We ran RPBE on a (20-21) slab of hexagonal LaCo₃Ga₂ (space group P6/mmm) and found that its RPBE-calculated hydrogen adsorption energy ΔE_H* is -0.60 eV, its RPBE-calculated sulfur adsorption energy ΔE_S* is -2.475 eV and its DFT-RPBE ΔΔE_ads(H − S) is 1.88 eV.

We ran RPBE on a (01-15) slab of rhombohedral ScTi₂N₂ (space group R-3m) (slab: large) and found that its RPBE-calculated hydrogen adsorption energy ΔE_H* is -1.25 eV, its energy of adsorption of OH (GGA-RPBE) is -2.194 eV and its E_ads(H) − E_ads(OH) (RPBE) is 0.95 eV.

We ran RPBE on a (100) slab of tetragonal Fe₂CoAl (space group P4/nmm) and found that its RPBE-calculated hydrogen adsorption energy ΔE_H* is -0.65 eV, its energy of adsorption of OH (GGA-RPBE) is -0.55 eV and its E_ads(H) − E_ads(OH) (RPBE) is -0.10 eV.

We ran RPBE on a (0001) slab of hexagonal Ca₂Co₂Br (space group P6₃/mmc) and found that its RPBE-calculated hydrogen adsorption energy ΔE_H* is -0.24 eV, its RPBE-calculated sulfur adsorption energy ΔE_S* is -1.326 eV and its DFT-RPBE ΔΔE_ads(H − S) is 1.08 eV.